{"formula": "Mg2Si2Zn", "sg": "#13", "xc": "PBE", "remark": "doubtful: it includes the strain energy of another functional's geometry", "formation energy [eV/atom]": 0.1}
{"formula": "CdSnTe4Tl2", "sg": "#121", "case": "(1 0 0) surface plane, 8.7-Å-thick slab", "xc": "PBE0@PBE", "electron affinity [eV]": 4.0}